With LDA, we obtain for Ca1 Cd1 F4 (space group Pmmn, no. 59) (remark: doubtful) a direction-averaged hole mass m$_h$ (harmonic mean) of 2.882 m₀.

With PBE, we obtain for Cd1 In1 O4 Sc1 (space group R3m, no. 160) a volume of 14.2 A^3/atom.